Calculated properties

PBEsol run on AlYZn4 (space group P6/mmm) (remark: without LO-TO splitting) finished: top optical phonon = 226 cm⁻¹
HISS run on Mn2Co4Al3In3 (space group I4/mmm) finished: density of states within about 0.4 eV of the Fermi level = 0.292 states/eV per atom, spin polarisation near the Fermi level = -37.16 %, largest spin moment on one atom = 4.412 μB
optB86b-vdW run on Bi3ScSe3Te3 (space group R3m) finished: calculated smallest direct gap = 0.795 eV
r2SCAN+D3(BJ)-ATM run on Mg2Zn2SSe3 (space group P3m1), +2% uniaxial deformation along [11-20] finished: energy relative to the unstrained cell = 1.740 meV/atom, uniaxial stress, positive in tension = 1.180 GPa